Calculated properties

Calculations on C5H11ClN4O (P21) with r2SCAN+rVV10 shifted to the HSE06 gap yield a n(589 nm) at 25° from c of 1.60, a refractive index for 589 nm light polarised parallel to the b-axis of 1.65 and an index of refraction at 20° to the a-axis for a wavelength of 589 nm of 1.83.